| formula | symmetry | method | result | lab value |
|---|---|---|---|---|
| defect chalcopyrite CdGa₂Se₄ | - | DFT (PBE) | mass per unit volume 4.99 g/cc; cohesive energy 2.98 eV/atom | density = 5.34 g/cm³ (thiogallate type (defect chalcopyrite)) |
| EuHfO₃ (europium hafnium oxide) | R-3c, no. 167 | r2SCAN meta-GGA | mass per unit volume 9.25 g/cc; energy above the lowest-energy combination of other phases 9 meV atom⁻¹; cohesive energy 7.02 eV/atom | - |
| Hf₃InN (hafnium indium nitride) | Pm-3m, no. 221 | DFT (PBE) | mass per unit volume 12.30 g/cc; cohesive energy 6.06 eV/atom; density of states at the Fermi energy 0.60 per eV per atom | - |
| α-Sr₃(PO₄)₂ | R-3m, no. 166 | r2SCAN meta-GGA | mass per unit volume 4.52 g/cc; energy above the lowest-energy combination of other phases -48 meV atom⁻¹; cohesive energy 5.85 eV/atom | density = 4.53 g/cm³ (trigonal) |
| Ti₃BeC (titanium beryllium carbide) | Pm-3m, no. 221 | r2SCAN meta-GGA | mass per unit volume 3.95 g/cc; energy above the lowest-energy combination of other phases 119 meV atom⁻¹; cohesive energy 5.50 eV/atom; density of states at the Fermi energy 0.55 per eV per atom | - |
| YCrS3 | Pnma | r2SCAN meta-GGA | mass per unit volume 4.13 g/cc; cohesive energy 5.00 eV/atom | - |
| KB₅C | P4mm, no. 99 | DFT (PBE) | mass per unit volume 2.47 g/cc; energy above the lowest-energy combination of other phases -59 meV atom⁻¹; cohesive energy 5.85 eV/atom | - |
| Zr₂OSe₃ | P2₁/m, no. 11 | r2SCAN+rVV10 | mass per unit volume 5.98 g/cc; energy above the lowest-energy combination of other phases 103 meV atom⁻¹; cohesive energy 5.84 eV/atom | - |